Simulation summary

anisotropic Eliashberg theory in r2SCAN predicts that Ca2Mg3In [R-3m] has a r2SCAN superconducting critical temperature from the anisotropic Eliashberg equations with any spin–orbit coupling (SOC) correction applied of 0.0 K.